Computed values

* Cu2MnPt (No. 139), uniaxially strained by +4.5% along [110]: r2SCAN (remark: without LO-TO splitting) highest phonon wavenumber at q = 0 (without LO–TO splitting) 236 cm-1
* Al2As4In3Sb (No. 160), cell parameters taken from Ga3Al2As4Sb: r2SCAN+SOC density of states within about 0.2 eV of the Fermi energy 0.040 states/eV per atom
* L10 IrTa: HSE12 density of states within about 0.2 eV of the Fermi energy 0.574 states/eV per atom, mean Fermi velocity ⟨vF⟩ 7.837 10⁵ m/s
* As2Bi4Se3 (No. 164): r2SCAN (remark: doubtful: it includes the strain energy of another functional's geometry) formation enthalpy -0.2 eV per atom
* CuGa4Pd (No. 123): PBEsol room-temperature resistivity 10 micro-ohm cm
* AsB3PSb (No. 156): HSE06 mean atomic volume 14 Å³ per atom
* GaSiTi (No. 63), -2.4% (001) biaxial strain: r2SCAN calculated band gap Eg 0.0 eV
* MgSe4Zn3 (No. 6): PBEsol+D3(BJ) directionally averaged hole effective mass (harmonic mean) 0.312 m₀, Hill shear modulus 19.79 GPa, E_VRH 53.92 GPa, VRH Poisson's ratio 0.362, speed of sound (longitudinal, polycrystalline) 4.369 km s⁻¹
* Au2BaGa2 (No. 139), uniaxially strained by +1.5% along [001]: HSE06 mean atomic volume 24 Å³ per atom
* antifluorite Mg2Si, shear strain of +3% between the [001] and [110] directions: LAK elastic strain energy 3.247 meV atom⁻¹, τ_shear 1.653 GPa
* InSbNAs (R3m): r2SCAN volumetric mass density 6.021 g/cm3, average nearest-neighbor distance ⟨dNN⟩ 2.349 angstrom, lattice parameter along the a axis 3.808 angstrom, lattice parameter c 42.89 angstrom, mean distance between the Sb site and its first-shell neighbors 2.443 angstrom
* As2Cd (No. 98), uniaxial [110] strain of -2.25%, laterally clamped: r2SCAN+D4 calculated band gap Eg 0.6 eV [expt.: unstrained As2Cd (I4122): band gap 1.0 eV (298 K)]
* CaO4W (No. 141): LAK (remark: doubtful: it includes the strain energy of another functional's geometry) formation enthalpy -2.9 eV per atom [expt.: CaO4W (I41/a): formation enthalpy -392.5 kcal/mol (298 K)]
* MgS3Sn2 (No. 164): PBEsol B0 66 GPa
* VPtGa (F-43m): vdW-DF3-opt1 (remark: doubtful: the gap is so narrow that the bands may be inverted) electron effective mass 0.15 m₀
* LaTi3 (Cmmm): LDA density of states within about 0.2 eV of the Fermi energy 1.391 states/eV per atom